HfZrGe2O8 (space group Cm, No. 8), on the lattice of HfTiGe2O8; rev-vdW-DF2; theoretical smallest direct gap: 4.302 eV
BaRu2SiP (space group I4mm, No. 107); revTPSS; density of states within about 0.2 eV of the Fermi level: 0.407 states/eV per atom
BaHBrCl (space group Pm, No. 6), +1% biaxial strain in the (001) plane; WC; volume: 25.7 Å³ per atom
Ti3Pt2Al (space group P4/mmm); HSEsol; elastic constant C33: 293.5 GPa; elastic constant C44: 124.2 GPa; Poisson's ratio (Hill average): 0.308; longitudinal speed of sound in a polycrystal: 5.356 km/s; transverse speed of sound in a polycrystal: 2.820 km/s; elastic Debye temperature: 380.0 K
TiNbN2 (space group Pmma); DFT-r2SCAN; volume: 10.1 Å³ per atom
FeCu2Ga4 (space group I4/mmm, No. 139); DFT-r2SCAN (remark: doubtful: a missing or small moment may come from starting with too little spin, or none); formation energy: 0.00 eV per atom
SnHfSi2O8 (space group P2/m, No. 10), on the lattice of SnGeSi2O8; N12; theoretical band gap: 2.42 eV
In4NAs3 (space group Amm2, No. 38); DFT-r2SCAN (remark: without LO-TO splitting); highest zone-center phonon: 438 cm⁻¹
BiSbTe3 (space group P2/m, No. 10), at 1.5 GPa; r2SCAN+D3(BJ); theoretical band gap: 0.34 eV
Sc2IrCo (space group Fm-3m, No. 225); SCAN+rVV10; density of states within about 0.2 eV of the Fermi level: 0.429 states/eV per atom; mean Fermi velocity: 5.426 10⁵ m/s; spin polarisation near the Fermi level: -5.59 %; largest spin moment on one atom: 1.349 μB
HfZr2GeO8 (space group P2/m, No. 10); DFT-PBEsol; bulk modulus: 218 GPa
BaCaS2 (space group R-3m, No. 166); DFT-r2SCAN; lattice constant a: 4.275 Å; lattice constant c: 21.13 Å; density: 3.599 g/cm³; mean distance to the nearest neighbour: 2.980 Å; mean distance from S to its 6 nearest neighbours: 3.036 Å